1. orthorhombic Ag2O3 (Fdd2): r2SCAN meta-GGA net moment 0.0 μB/atom
2. tetragonal CuCaSb (P4/nmm): r2SCAN+rVV10 net moment 0.0 μB/atom
3. tetragonal Sc4As2O (I4/mmm): r2SCAN meta-GGA net moment 0.0 μB/atom
4. orthorhombic PtSr2O4 (Pbca): r2SCAN meta-GGA net moment 0.0 μB/atom